When RbLiPb2Br6 (R3) is calculated with r2SCAN+rVV10 shifted to the HSE06 gap, the absorption threshold for vertical transitions at α = 1 μm⁻¹ is 3.62 eV, the calculated energy difference ΔE (absorption onset minus band gap) is 0.12 eV, the absorption threshold for vertical transitions at α = 10 μm⁻¹ is 3.91 eV, the absorption coefficient at 589 nm from direct transitions is 0.00 per μm and the ideal solar cell efficiency for a 0.5 μm thick absorber with direct absorption only is 0.8 %.